First-principles data

Within DFT (r2SCAN), Mg7Ag2 [C2/m, monoclinic] is found to have a compression modulus of 49 GPa.
YZr5N4 [C2/m] was studied in DFT (r2SCAN), where its compression modulus equals 178 GPa.
Cu2ZnSiSe2S2 [C2, monoclinic] was studied in r2SCAN+rVV10, where its compression modulus equals 83 GPa.
Within DFT (r2SCAN), Cu13Al3 [P4/mmm] is found to have a compression modulus of 154 GPa.
ordered Mg0.75Cd0.25Te [P-43m, cubic] was studied in r2SCAN+rVV10, where its compression modulus equals 40 GPa.
Within DFT (r2SCAN), Mg2Ga2Se2S3 [P1, triclinic] is found to have a compression modulus of 39 GPa.
Within r2SCAN+rVV10, Hg4BeIn2Te8 [I-4m2, tetragonal] is found to have a compression modulus of 38 GPa.
NiGeF6 [R-3] was studied in r2SCAN+U, where its compression modulus equals 41 GPa.
Ba3ZnO4 [R-3c] was studied in DFT (r2SCAN), where its compression modulus equals 77 GPa.
Within r2SCAN+rVV10, BaGaF5 [P2_12_12_1, orthorhombic] is found to have a compression modulus of 57 GPa.
Within r2SCAN+rVV10, tetraarsenic pentasulfide (As4S5) [P2_1/m, monoclinic] is found to have a compression modulus of 14 GPa.
La3As2O [Pnma, orthorhombic] was studied in r2SCAN+rVV10, where its compression modulus equals 69 GPa.
Within r2SCAN+rVV10, Sc2GeSe4 [C2/m, monoclinic] is found to have a compression modulus of 54 GPa.
Within DFT (r2SCAN), La5Se4I [R-3m] is found to have a compression modulus of 60 GPa.
Within DFT (r2SCAN), B1 scandium monoselenide is found to have a compression modulus of 88 GPa.
Sb2AsS2 [C2/m, monoclinic] was studied in DFT (r2SCAN), where its compression modulus equals 26 GPa.
Hf2ZrC2 [R-3m, rhombohedral] was studied in DFT (r2SCAN), where its compression modulus equals 163 GPa.
Within DFT (r2SCAN), Y2ZrO5 [Pnma] is found to have a compression modulus of 126 GPa.
MnPd15Au4 [P4/mmm, tetragonal] was studied in DFT (r2SCAN), where its compression modulus equals 173 GPa.
Within DFT (r2SCAN), Cu2ZrGa [Fm-3m] is found to have a compression modulus of 142 GPa.
Within DFT (r2SCAN), ZrNbHgC [P63mc] is found to have a compression modulus of 147 GPa.
Within DFT (r2SCAN), Cd6PtO8 [Fm-3m, cubic] is found to have a compression modulus of 134 GPa.
Ti4Pd15Au [P4/mmm, tetragonal] was studied in DFT (r2SCAN), where its compression modulus equals 189 GPa.
Within DFT (r2SCAN), Rb2MgSiTe4 [I-42m, tetragonal] is found to have a compression modulus of 18 GPa.
Within DFT (r2SCAN), ordered MgTe0.75Se0.25 [P-4m2, tetragonal] is found to have a compression modulus of 40 GPa.
LaRhAl6 [P4/mmm, tetragonal] was studied in r2SCAN+rVV10, where its compression modulus equals 95 GPa.
Within DFT (r2SCAN), Ge3Te4 [Cmmm] is found to have a compression modulus of 42 GPa.
Rb2PO3 [C2/m, monoclinic] was studied in r2SCAN+rVV10, where its compression modulus equals 35 GPa.
Ni12Ga3Sn [P4/mmm] was studied in DFT (r2SCAN), where its compression modulus equals 198 GPa.
Within DFT (r2SCAN), Hf2SnN MAX phase [P6_3/mmc, hexagonal] is found to have a compression modulus of 161 GPa.
Within DFT (r2SCAN), Mg4Pt2GaGe [P-4m2] is found to have a compression modulus of 95 GPa.
Within DFT (r2SCAN), Pb11Ta5O26 [C2/m] is found to have a compression modulus of 134 GPa.